Computed values

r²SCAN+rVV10 predicts that a shorted capacitor of wurtzite Al0.67Sc0.33N (0001) between Ti-ended TiN(111) electrodes (8 cation planes thick, ordered alloy with zigzag chains of the rarer cation, rock-salt TiN strained to fit the film, single domain, with Ga in place of all the outermost cations at its top interface, polarized toward the top interface, planes counted from the interface that the polarization points away from) (remark: not checked against measurements; the electrode is strained by up to 5.6%; an interface reacted) has a DOS at the Fermi level in cation layer 7 of 0.013 per eV per cation and a DOS at the Fermi level in cation layer 8 of 0.072 per eV per cation.

r²SCAN+rVV10 predicts that the NiAl(110)/w-AlN(0001)/NiAl(110) heterostructure under short-circuit boundary conditions (8 cation planes thick, CsCl-type NiAl strained to fit the film, abrupt single-domain model, polarized from bottom to top, with one N moved from the film's outermost layer into the electrode at the bottom interface, one per 42 Å², neutral cell, planes counted from the interface that the polarization points away from) (remark: not checked against measurements; the electrode is strained by up to 6.0%; an electrode reconstructed) has a DOS at the Fermi level in cation layer 7 of 0.0030 per eV per cation and a DOS at the Fermi level in cation layer 8 of 0.022 per eV per cation.

r²SCAN+rVV10 gives a short-circuited Pt(111)/wurtzite AlN(0001)/Pt(111) capacitor (8 cation planes thick, fcc Pt strained to fit the film, single domain, with 1/3 F added for each outermost cation at its top interface, polarized away from the top interface, planes counted from the interface that the polarization points away from) (remark: not checked against measurements; an interface reacted) a DOS at the Fermi level in cation layer 7 of 0.0030 per eV per cation and a DOS at the Fermi level in cation layer 8 of 0.0070 per eV per cation.

r²SCAN+rVV10 predicts that an orthorhombic (Pca2_1) Hf0.5Zr0.5O2(001) ferroelectric capacitor with Mo(110) electrodes at zero bias (8 cation planes thick, ordered alloy, bcc Mo strained to fit the film, abrupt single-domain model, polarization counted from cubic fluorite, with Al in place of the metal of the electrode's first plane at its top interface, polarized toward the top interface, planes counted from the interface that the polarization points away from) (remark: not checked against measurements) has a DOS at the Fermi level in cation layer 7 of 0.024 per eV per cation and a DOS at the Fermi level in cation layer 8 of 0.18 per eV per cation.

r²SCAN+rVV10 predicts that a short-circuited TiN(111)/Hf0.5Zr0.5O2(001)/TiN(111) capacitor with a polar Pca2_1 film and Ti-terminated electrodes (8 cation planes thick, ordered alloy, rock-salt TiN strained to fit the film, single domain, polarization counted from cubic fluorite, with Sn in place of all the outermost cations at its top interface, polarized away from the top interface, planes counted from the interface that the polarization points away from) (remark: not checked against measurements; an interface reacted; the film became distorted at an interface) has a DOS at the Fermi level in cation layer 7 of 0.026 per eV per cation and a DOS at the Fermi level in cation layer 8 of 0.27 per eV per cation.

r²SCAN+rVV10 predicts that a short-circuited metal-ferroelectric-metal capacitor with (001)-oriented Pca21 Hf0.5Zr0.5O2 and RuAl(110) electrodes (8 cation planes thick, ordered alloy, CsCl-type RuAl strained to fit the film, abrupt single-domain model, polarization counted from cubic fluorite, with 1 O added for each outermost cation at its top interface, polarized away from the top interface, planes counted from the interface that the polarization points away from) (remark: not checked against measurements; an electrode reconstructed) has a DOS at the Fermi level in cation layer 7 of 0.0045 per eV per cation and a DOS at the Fermi level in cation layer 8 of 0.091 per eV per cation.

r²SCAN+rVV10 gives a shorted metal/ferroelectric/metal capacitor with a tetragonal BaTiO3 (001) film (space group P4mm) between a SrO-ended SrRuO3(001) bottom contact and an Au(001) top contact (slab of 17 cation planes, TiO2-terminated, cubic perovskite SrRuO3 and fcc Au strained to fit the film, sharp single-domain model, P directed toward the bottom interface, planes indexed from the top) (remark: not checked against measurements) a DOS at the Fermi level in cation layer 7 of 6.6e-05 per eV per cation, a DOS at the Fermi level in cation layer 8 of 7.6e-07 per eV per cation, a DOS at the Fermi level in cation layer 9 of 4.6e-05 per eV per cation, a DOS at the Fermi level in cation layer 10 of 8.2e-07 per eV per cation, a DOS at the Fermi level in cation layer 11 of 8.3e-05 per eV per cation and a DOS at the Fermi level in cation layer 12 of 3.1e-06 per eV per cation.

r²SCAN+rVV10 predicts that a metal–ferroelectric–metal stack (P4mm PbTiO3 (001) film, IrO2 (110) electrodes with O termination, short-circuited) (11 cation planes thick, ending in TiO2, rutile IrO2 strained to fit the film, abrupt single-domain model, planes counted from the interface that the polarization points away from) (remark: not checked against measurements; an electrode reconstructed) has a DOS at the Fermi level in cation layer 7 of 1.1e-05 per eV per cation, a DOS at the Fermi level in cation layer 8 of 3.2e-05 per eV per cation, a DOS at the Fermi level in cation layer 9 of 0.00027 per eV per cation, a DOS at the Fermi level in cation layer 10 of 0.014 per eV per cation and a DOS at the Fermi level in cation layer 11 of 0.047 per eV per cation.

r²SCAN+rVV10 gives a shorted capacitor of polar (Pca21) HfO2 (001) between Mo(110) electrodes (8 cation planes thick, bcc Mo strained to fit the film, abrupt single-domain model, polarization counted from cubic fluorite, with 1 O removed for each outermost cation at its top interface, polarized away from the top interface, planes counted from the interface that the polarization points away from) (remark: not checked against measurements) a DOS at the Fermi level in cation layer 7 of 0.0075 per eV per cation and a DOS at the Fermi level in cation layer 8 of 0.21 per eV per cation.

r²SCAN+rVV10 predicts that a short-circuited Pt(111)/wurtzite Al0.67Sc0.33N(0001)/Pt(111) capacitor (8 cation planes thick, ordered alloy with zigzag chains of the rarer cation, fcc Pt strained to fit the film, abrupt single-domain model, polarized from bottom to top, with one added N atom in the layer of cation plane 2 from the bottom, one per 55 Å², neutral cell, planes counted from the interface that the polarization points away from) (remark: not checked against measurements) has a DOS at the Fermi level in cation layer 7 of 0.011 per eV per cation and a DOS at the Fermi level in cation layer 8 of 0.017 per eV per cation.